Q: What does r2SCAN+rVV10 give for C₇H₄INO₄ (space group P2₁/c, no. 14)?
A: The per-atom electron population of the occupied N(2p) states is 1.8, the N 2p-band center vs. VBM (occupied states) is -8.16 eV, the per-atom electron population of the occupied I(5p) states is 4.9 and the I 5p-band center vs. VBM (occupied states) is -1.47 eV.

Q: What does r2SCAN give for RuAsP (space group Pmn2₁, no. 31)?
A: The E_g (r2SCAN, no SOC) is 0.50 eV.
Experimentally, RuAsP (phase not stated) has a band gap of 0.8 eV.

Task: estimate the r2SCAN result for BaCa2PdO5 (space group Immm).
Answer: stiffness matrix element C11 298 GPa, stiffness matrix element C12 38.3 GPa, stiffness matrix element C13 66.2 GPa, stiffness matrix element C22 235 GPa, stiffness matrix element C23 74.2 GPa and stiffness matrix element C33 239 GPa

Q: What does r2SCAN give for Ba₂ReO₃N (space group Cmcm, no. 63)?
A: The average Bader volume of Ba is 22.6 Å³, the average Bader volume of Re is 10.7 Å³, the average Bader volume of O is 13.5 Å³ and the average Bader volume of N is 11.2 Å³.

Task: estimate the r2SCAN result for BaAu3GaAl (space group Cmcm).
Answer: Fermi-level DOS projected onto Ba 5d orbitals (per eV per Ba atom) 0.54, Fermi-level DOS projected onto Au 5d orbitals (per eV per Au atom) 0.068, Fermi-level DOS projected onto Ga 4s orbitals (per eV per Ga atom) 0.071, Fermi-level DOS projected onto Ga 4p orbitals (per eV per Ga atom) 0.66 and Fermi-level DOS projected onto Al 3p orbitals (per eV per Al atom) 0.43

Task: estimate the r2SCAN+rVV10 result for Fr₃Br₂Cl (space group P3̄m1, no. 164).
Answer: Bader partial charge averaged over Fr sites 0.85 e, Bader partial charge averaged over Br sites -0.84 e and Bader partial charge averaged over Cl sites -0.87 e

Q: What does r2SCAN give for Sr₂Pt₇AlP₃ (space group I4̄m2, no. 119)?
A: The per-atom electron population of the occupied Pt(5d) states is 9.0, the platinum 5d band centre (filled states only, Fermi level at zero) is -3.79 eV, the per-atom electron population of the occupied Al(3p) states is 2.1, the aluminum 3p band centre (filled states only, Fermi level at zero) is -5.02 eV, the per-atom electron population of the occupied P(3p) states is 3.8 and the phosphorus 3p band centre (filled states only, Fermi level at zero) is -4.63 eV.

Task: estimate the r2SCAN result for weberite Na₂MgInF₇.
Answer: stiffness matrix element C44 39.3 GPa, stiffness matrix element C55 34.0 GPa and stiffness matrix element C66 38.6 GPa